Simulation summary

| compound | space group | functional | cell volume per atom [Å3/atom] |
|---|---|---|---|
| HfNi2Cu | I-4m2, #119 | GGA-PBEsol | 12.8 |